DFT results

We ran HSE06 (relaxed in HSE06) on substitutional hydrogen on an oxygen site, H_O, in amorphous indium gallium zinc oxide (In:Ga:Zn = 4:2:3) (mean of the values at the individual sites) (remark: a learned potential made the glass; not checked against measurements; leaves out levels buried in the valence band, so may be too shallow; some of its traps are shallow in r2SCAN, and may ionise in a larger cell) and found that its E$_{KS}$ − E$_{CBM}$ for the filled defect level, q = -1 is -0.86 eV.
When an O vacancy in amorphous In2O3 (mean over sites) is calculated with r2SCAN (remark: a learned potential made the glass; probably too shallow; leaves out levels buried in the valence band, so may be too shallow; some of its traps are shallow in r2SCAN, and may ionise in a larger cell), the E$_{KS}$ − E$_{CBM}$ for the filled defect level, q = 0 is -0.23 eV.
We ran HSE06 on hydrogen interstitial (H_i) in a-In-Ga-Zn-O with In:Ga:Zn = 10:1:1 (mean of the values at the individual sites) (remark: a learned potential made the glass; not checked against measurements; leaves out levels buried in the valence band, so may be too shallow; some of its traps are shallow in r2SCAN, and may ionise in a larger cell) and found that its filled Kohn-Sham defect level relative to the conduction band minimum (charge -1, as a hydroxyl beside two trapped electrons) is -0.55 eV.
We ran HISS on hydrogen interstitial (H_i) in a-In-Ga-Zn-O with In:Ga:Zn = 3:1:1 (mean of the values at the individual sites) (remark: a learned potential made the glass; not checked against measurements; leaves out levels buried in the valence band, so may be too shallow; some of its traps are shallow in r2SCAN, and may ionise in a larger cell) and found that its filled Kohn-Sham defect level relative to the conduction band minimum (charge -1, as a hydroxyl beside two trapped electrons) is -1.18 eV.
When interstitial H in amorphous In-Ga-Zn oxide (In:Ga:Zn = 2:1:1) (mean over sites) is calculated with HSE06 (relaxed in HSE06) (remark: a learned potential made the glass; not checked against measurements; leaves out levels buried in the valence band, so may be too shallow; some of its traps are shallow in r2SCAN, and may ionise in a larger cell), the filled Kohn-Sham defect level relative to the conduction band minimum (charge -1, as a hydroxyl beside two trapped electrons) is -0.92 eV.
We ran HSE06 on O-site vacancy in a low-density amorphous InGaZnO$_4$ model (4.75 g/cm³) (average over 4 sites, each O site surrounded by 2 In + 1 Ga) (remark: a learned potential made the glass; probably too shallow; leaves out levels buried in the valence band) and found that its E$_{KS}$ − E$_{CBM}$ for the filled defect level, q = 0 is -1.93 eV.
We ran HISS on an O vacancy in amorphous Ga-Zn oxide (Ga:Zn = 1:2) (mean over sites) (remark: a learned potential made the glass; leaves out levels buried in the valence band, so may be too shallow) and found that its E$_{KS}$ − E$_{CBM}$ for the filled defect level, q = 0 is -2.43 eV.
When interstitial H in amorphous Ga-Zn oxide (Ga:Zn = 5:1) (mean over sites) is calculated with HSE06 (relaxed in HSE06) (remark: a learned potential made the glass; not checked against measurements; leaves out levels buried in the valence band, so may be too shallow; some of its traps are shallow in r2SCAN, and may ionise in a larger cell), the filled Kohn-Sham defect level relative to the conduction band minimum (charge -1, as a hydroxyl beside two trapped electrons) is -2.01 eV.
We ran HSE06 on hydrogen interstitial (H_i) in a-In-Ga-Zn-O with In:Ga:Zn = 1:3:6 (mean of the values at the individual sites) (remark: a learned potential made the glass; not checked against measurements; leaves out levels buried in the valence band, so may be too shallow; some of its traps are shallow in r2SCAN, and may ionise in a larger cell) and found that its filled Kohn-Sham defect level relative to the conduction band minimum (charge -1, as a hydroxyl beside two trapped electrons) is -1.08 eV.
When one H sitting in an O vacancy of amorphous In-Zn oxide having In:Zn = 5:1 (3-site average, 4 In around the site) is calculated with HSE06 (remark: a learned potential made the glass; not checked against measurements; leaves out levels buried in the valence band; some of its traps are shallow in r2SCAN, and may ionise in a larger cell), the E$_{KS}$ − E$_{CBM}$ for the filled defect level, q = -1 is -0.40 eV.
When one H sitting in an O vacancy of amorphous In-Zn oxide having In:Zn = 1:5 (mean of the values at the individual sites) is calculated with HSE06 (remark: a learned potential made the glass; not checked against measurements; leaves out levels buried in the valence band, so may be too shallow; some of its traps are shallow in r2SCAN, and may ionise in a larger cell), the E$_{KS}$ − E$_{CBM}$ for the filled defect level, q = -1 is -0.43 eV.
We ran r2SCAN on oxygen vacancy in amorphous gallium–zinc oxide (Ga:Zn atomic ratio 1:5) (mean of the values at the individual sites) (remark: a learned potential made the glass; probably too shallow; leaves out levels buried in the valence band, so may be too shallow) and found that its E$_{KS}$ − E$_{CBM}$ for the filled defect level, q = 0 is -0.88 eV.